the reaction SiCl2CH3* → SiClCH3* + Cl* on Co(0001)
functional: r2SCAN+rVV10//rev-vdW-DF2
remark: the same calculation in rev-vdW-DF2 missed its lab check
activation barrier from the adsorbed reactant: 0.00 eV

free-standing (001)-cut slab of Pbca TiO2 (brookite) containing 6 layers of metal atoms, indexed on a 9.2 × 5.4 × 5.1 Å cell, with 7 H2O taken up on each face per 50 Å² cell
functional: r2SCAN on r2SCAN+rVV10 geometries
remark: the same calculation in r2SCAN+rVV10 missed its lab check
surface energy (mean of both faces, relative to the crystal and free H2O at 0 K): -0.88 J/m²
energy change from the bare film (per H2O taken up, negative if favorable): -0.904 eV

alpha-quartz SiO2, O-site C (C_O), charge -1, spin 1/2, about C1 symmetry, nucleus: C with 2 Si at 1.74 Å, part of the defect and with the most spin
functional: DFT-HSE06
isotropic ¹³C hyperfine coupling a: 48.6 MHz
axial ¹³C hyperfine coupling b (A∥ = a + 2b): 63.8 MHz
net spin on the atom (in its Voronoi cell): 0.800 electrons
net s spin on the atom (in its PAW sphere): 0.019 electrons
net p spin on the atom (in its PAW sphere): 0.355 electrons

interstitial H near the interface of SiO2 on the polar faces of 4H-SiC, 0.3 Å into the amorphous SiO2 from interface 2, the C face, (000-1), of 4H-SiC against SiO2, bonded to 1 C + 1 Si at charge +1, bonded to 1 Si at charge -1
functional: DFT-HSE06
remark: one site in one model; its depth differs with its charge
net spin moment (charge state -1): 0.00 μB
length of the H atom's shortest bond, to Si (charge state -1): 1.461 Å
intrinsic atomic orbital (IAO) charge of the H atom (charge state -1): -0.18 e